Computed values

At the BLYP level, a (111) slab of fcc iridium (Fm-3m, cubic) (4.5 Å film) (remark: doubtful: it includes the strain energy of another functional's geometry) shows a surface energy of 1.54 J/m². At the GGA-PBEsol level, a (010) slab of TiZrHfN$_3$ (Imm2, orthorhombic) (6.7 Å film) shows a surface energy of 1.57 J/m². At the PW91 level, a (0001) slab of Ag$_3$Au (P6$_3$/mmc, hexagonal) (9.6 Å film) (remark: doubtful: it includes the strain energy of another functional's geometry) shows a surface energy of 0.85 J/m². At the PBE+D3(BJ) level, a (10-10) slab of WZ aluminum arsenide (3.4 Å film) (remark: doubtful: it includes the strain energy of another functional's geometry) shows a surface energy of 0.78 J/m². At the GGA-PBEsol level, a (100) slab of Cr$_2$PAs (Pmn2$_1$, orthorhombic) (4.7 Å film) (remark: doubtful) shows a surface energy of 2.00 J/m². According to PET-OMat-S (machine-learned potential), the (11-20) surface of PdGa2Al2Ge (R3m) (8.6 Å film) has a surface energy of 0.69 J/m². According to MACE-MPA-0 (machine-learned potential), a (11-20) slab of B$_2$NP (P3m1, trigonal) (7.2 Å film) has a surface energy of 0.38 J/m². According to PBEsol+D3(BJ), a (0001) slab of Cu$_3$InO$_2$ (R-3m, rhombohedral) (16.2 Å film) (remark: doubtful: it includes the strain energy of another functional's geometry) has a surface energy of 0.46 J/m². According to r²SCAN, a (010) slab of PtTiSi$_2$ (Pmc2$_1$, orthorhombic) (14.0 Å film) (remark: doubtful: it includes the strain energy of another functional's geometry) has a surface energy of 1.39 J/m². According to r²SCAN+rVV10, a (11-20) slab of Zn$_4$SSe$_2$Te (P3m1, trigonal) (4.1 Å film) (remark: doubtful: it includes the strain energy of another functional's geometry) has a surface energy of 0.36 J/m². At the LDA level, a (110) slab of NaCl-type calcium selenide (4.2 Å film) (remark: doubtful: it includes the strain energy of another functional's geometry) shows a surface energy of 0.82 J/m². At the RPBE level, a (010) slab of NbTaSe$_3$ (P2$_1$/m, monoclinic) (5.2 Å film) (remark: doubtful: it includes the strain energy of another functional's geometry) shows a surface energy of 0.48 J/m².